Simulation summary

MgZnS2 in Pna21 by r2SCANh -> atomic volume 21.1 Å³/atom